DFT results

1. monoclinic gallium aluminum arsenide Ga2Al3As5 in Cm, no. 8, at 2 GPa: HISS+SOC theoretical smallest direct gap 2.763 eV
2. rhombohedral YAlCO in R-3m, no. 166: SG4 theoretical smallest direct gap 1.080 eV
3. Rh2O3(II)-type Ga2O3: HSE06 theoretical smallest direct gap 4.493 eV; vs observed: Ga2O3 (β, C2/m): smallest direct gap 4.9 eV (ARPES)
4. rock-salt PbSe in Fm-3m, no. 225, +4.5% shear strain between [110] and [001]: M11 theoretical smallest direct gap 4.783 eV; vs observed: unstrained PbSe (rocksalt, Fm-3m): smallest direct gap 0.29 eV (300 K, direct)
5. tetragonal barium copper oxide BaCu2O2 in I41/amd, no. 141: r2SCAN theoretical smallest direct gap 1.578 eV
6. monoclinic magnesium zinc cadmium telluride Mg2ZnCdTe4 in Pm, no. 6, -1.2% biaxial strain in the (001) plane: HSE06 theoretical smallest direct gap 2.415 eV
7. cristobalite-type PNO in I212121, no. 24, -1% biaxial strain in the (010) plane: PBEsol theoretical smallest direct gap 5.535 eV
8. orthorhombic SiSe2 in Ibam, no. 72, at 4 GPa: revPBE0 theoretical smallest direct gap 3.469 eV